DFT results

ZrTi3Se8, sheet
functional: GFN1-xTB (tight binding)
remark: doubtful: the cell and its end members may not have kept one structure
mixing energy relative to isostructural TiSe2 and ZrSe2 sheets: -54.42 meV per atom